Calculated properties

BeGeP2 (I-42d) / optB86b-vdW / enthalpy of formation -0.3 eV per atom
Zr2ZnC (zirconium zinc carbide) (Cmcm) / DFT (r2SCAN) / enthalpy of formation -0.7 eV per atom
2H-ZnS / HSEsol / enthalpy of formation -1.0 eV per atom; vs measured: ZnS (F-43m): formation enthalpy = -205.98 kJ/mol (298 K, more stable of two crystalline forms)
beta-GaS (P63/mmc) / optB86b-vdW / enthalpy of formation -0.7 eV per atom; vs measured: formation enthalpy = -46.4 kcal/mol (298 K, combustion calorimetry)
Ba2BiTaO6 (C2/m) / DFT (r2SCAN) / enthalpy of formation -2.8 eV per atom
LaAgZnAs2 (P3m1) / hybrid DFT (HSE06) / enthalpy of formation -0.8 eV per atom
Ga3S (gallium sulfide) (R-3m) / r2SCAN+rVV10 / enthalpy of formation -0.2 eV per atom
Ga2 Ge1 Te1 (I-42d) / DFT (PBEsol) / enthalpy of formation -0.2 eV per atom
CaLaGe3 (calcium lanthanum germanide) (Fmmm) / DFT (r2SCAN) / enthalpy of formation -0.8 eV per atom
La5 N1 O2 S4 (C2/m) / HSE06+D3 / enthalpy of formation -2.8 eV per atom
LiGdSn2 (P4/mmm) / DFT (r2SCAN) / enthalpy of formation -0.6 eV per atom
Hf2Fe3Ir intermetallic (P63/mmc) / DFT (r2SCAN) / enthalpy of formation -0.5 eV per atom
In3GaO6 (R3) / r2SCAN+rVV10 / enthalpy of formation -1.9 eV per atom
corundum-type Mg4Ta2O9 (P-3c1) / DFT (r2SCAN) / enthalpy of formation -3.1 eV per atom
Hf2Ta2C3 (hafnium tantalum carbide) (R-3m) / DFT (r2SCAN) / enthalpy of formation -0.9 eV per atom
K3Ni2O4 (potassium nickel oxide) (Cmcm) / r2SCAN+U / enthalpy of formation -1.3 eV per atom
AgIn5S8 (silver indium sulfide) (F-43m) / DFT (r2SCAN) / enthalpy of formation -0.7 eV per atom
Ge2 Sb2 Ti5 (Cmce) / DFT (r2SCAN) / enthalpy of formation -0.7 eV per atom
Al4Sb3As (P-43m) / r2SCAN+rVV10 / enthalpy of formation -0.3 eV per atom
Ba1 Ge7 N10 (Pc) / DFT (r2SCAN) / enthalpy of formation -0.3 eV per atom
SrPbO2 (strontium lead oxide) (C2/c) / DFT (r2SCAN) / enthalpy of formation -2.1 eV per atom
Al2(CN2)3 (R-3c) / r2SCAN+rVV10 / enthalpy of formation -0.6 eV per atom
HfSnO4 (hafnium tin oxide) (Cmmm) / DFT (r2SCAN) / enthalpy of formation -2.8 eV per atom
liebenbergite (Ni2SiO4) / DFT (r2SCAN) / enthalpy of formation -2.0 eV per atom; vs measured: formation enthalpy = -1400.8 kJ/mol (orthorhombic, 298 K)
Sr2Ca2P2O (I4/mmm) / DFT (r2SCAN) / enthalpy of formation -1.9 eV per atom
SmAg2Ge2 (samarium silver germanide) (I4/mmm) / DFT (r2SCAN) / enthalpy of formation -0.4 eV per atom
rhombohedral LaWN3 / r2SCAN+rVV10 / enthalpy of formation -1.3 eV per atom
BiIrS (P213) / r2SCAN+rVV10 / enthalpy of formation -0.4 eV per atom
Nb4 S2 Se2 Ta1 (C2/m) / DFT (r2SCAN) / enthalpy of formation -0.9 eV per atom
ordered Mg0.25Cd0.75Se (I-42m) / DFT (r2SCAN) / enthalpy of formation -0.9 eV per atom
orthorhombic YF3 (Pnma) / DFT (r2SCAN) / enthalpy of formation -4.5 eV per atom; vs measured: formation enthalpy = -1718.4 kJ/mol (298 K)
Hg1 In1 P1 Se1 (R3m) / DFT (r2SCAN) / enthalpy of formation -0.3 eV per atom